DFT results

Q: What does r²SCAN give for an O atom (bonded to 3 In and 1 Zn; 2.75 Å from the defect) at interstitial H (charge -1; as H on metal; nearest metals Zn at 1.8 Å, Ga at 1.8 Å, In at 2.1 Å, In at 2.7 Å and Zn at 3.1 Å) in InGaZnO4 with an amorphous structure (remark: not checked against measurements; a learned potential made the glass; usually not the lowest form at this charge; without the cell's charged background, about 0.2 eV higher per unit of positive charge; with the core hole its sign may differ)?
A: The O 1s binding energy shift in the initial-state approximation, relative to the O mean in the pristine film is 0.13 eV and the initial-state chemical shift of the O 1s XPS binding energy from the same atom's defect-free value is -0.13 eV.